DFT results

Crystal  Symmetry  Case  Method  Longest distance from Ga to its first shell of neighbours [Å]  Mean transverse strain [%]
GaAlSc2Mg2O8  Pm, #6  uniaxial [100] strain of -0.8%  LDA  1.928  0.274